Simulation summary

At the rev-vdW-DF2 level, rhombohedral NbZrHfSe6 (R3, No. 146) shows a reflectance at 589 nm of 32.28 %, a refractive index at 589 nm of 2.139, an extinction coefficient at 589 nm of 1.668, a refractive index at 193 nm of 1.756 and an extinction coefficient at 193 nm of 2.041.
At the DFT-r2SCAN level, orthorhombic Sn4CuLiNbHf (Pmm2, No. 25) (lattice parameters set to HfZrLiCuSn4 values) shows a reflectance at 589 nm of 55.70 %, a refractive index at 589 nm of 3.560, an extinction coefficient at 589 nm of 3.370, a refractive index at 193 nm of 1.017 and an extinction coefficient at 193 nm of 2.603.
At the DFT-r2SCAN level, Fe2Rh3Ge (P-3m1) (on the lattice of Fe2Co3Ge) shows a reflectance at 589 nm of 53.89 %, a refractive index at 589 nm of 3.905, an extinction coefficient at 589 nm of 3.134, a refractive index at 193 nm of 1.531 and an extinction coefficient at 193 nm of 1.982.
At the DFT-PBEsol level, tetragonal Ag5Hf2 (I4/mmm, No. 139) shows a reflectance at 589 nm of 61.45 %, a refractive index at 589 nm of 2.558, an extinction coefficient at 589 nm of 3.726, a refractive index at 193 nm of 1.156 and an extinction coefficient at 193 nm of 1.571.
According to MS1, hexagonal InAg (P6/mmm, No. 191) has a reflectance at 589 nm of 75.54 %, a refractive index at 589 nm of 1.894, an extinction coefficient at 589 nm of 4.754, a refractive index at 193 nm of 0.769 and an extinction coefficient at 193 nm of 1.420.
At the DFT-PBEsol level, triclinic Mo2W (P-1, No. 2) (at p = 15 GPa) shows a reflectance at 589 nm of 58.48 %, a refractive index at 589 nm of 4.221, an extinction coefficient at 589 nm of 3.661, a refractive index at 193 nm of 1.172 and an extinction coefficient at 193 nm of 3.507.
According to G0W0+BSE, rhombohedral Bi2CaGeO6 (R3, No. 146) has a reflectance at 589 nm of 18.88 % and a refractive index at 589 nm of 2.537.
At the rev-vdW-DF2 level, rhombohedral VZrHfSe6 (R3, No. 146) (lattice parameters set to HfZrTaSe6 values) shows a reflectance at 589 nm of 33.78 %, a refractive index at 589 nm of 2.722, an extinction coefficient at 589 nm of 1.609, a refractive index at 193 nm of 1.872 and an extinction coefficient at 193 nm of 1.597.
At the WC level, tetragonal Ru2MoNb3 (P4/mmm, No. 123) (uniaxial [001] strain of -0.75%) shows a reflectance at 589 nm of 65.77 %, a refractive index at 589 nm of 4.132, an extinction coefficient at 589 nm of 4.684, a refractive index at 193 nm of 0.860 and an extinction coefficient at 193 nm of 3.012.
According to DFT-r2SCAN, Mg4CuGa (I422) has a reflectance at 589 nm of 79.82 %, a refractive index at 589 nm of 1.661, an extinction coefficient at 589 nm of 5.084, a refractive index at 193 nm of 0.341 and an extinction coefficient at 193 nm of 1.687.
At the WC level, tetragonal ordered Ge0.5Sn0.5Te (P4/mmm, No. 123) shows a reflectance at 589 nm of 75.31 %, a refractive index at 589 nm of 3.395, an extinction coefficient at 589 nm of 5.974, a refractive index at 193 nm of 1.481 and an extinction coefficient at 193 nm of 2.106.
At the DFT-r2SCAN level, orthorhombic Cu4CdCaO6 (Pmm2, No. 25) shows a reflectance at 589 nm of 18.11 %, a refractive index at 589 nm of 1.918, an extinction coefficient at 589 nm of 0.924, a refractive index at 193 nm of 1.797 and an extinction coefficient at 193 nm of 0.932.
According to DFT-r2SCAN, anatase TiO2 (I4_1/amd, No. 141) (uniaxial [100] strain of -0.5%) (remark: doubtful: two programs disagree under PBEsol) has a reflectance at 589 nm of 20.24 %.
According to rev-vdW-DF2, TiNbAl6 (Cmme) has a reflectance at 589 nm of 51.49 %, a refractive index at 589 nm of 4.634, an extinction coefficient at 589 nm of 2.543, a refractive index at 193 nm of 0.842 and an extinction coefficient at 193 nm of 3.189.
According to DFT-PBEsol, Ga6N2P3Sb (Pm) has a reflectance at 589 nm of 33.77 %, a refractive index at 589 nm of 3.562, an extinction coefficient at 589 nm of 0.838, a refractive index at 193 nm of 1.584 and an extinction coefficient at 193 nm of 2.599.
At the HSE06+BSE level, monoclinic Zn4SiGeO8 (C2/m, No. 12) shows a reflectance at 589 nm of 10.49 % and a refractive index at 589 nm of 1.958.